- BaLa2Cu (R-3m): DFT-PBEsol formation energy 0.1 eV per atom
- ordered ScTe0.5Se0.5 (R3m, no. 160), ordered, space group R3m, 55% unlike pairs: DFT-r2SCAN cell volume per atom 23 Å^3/atom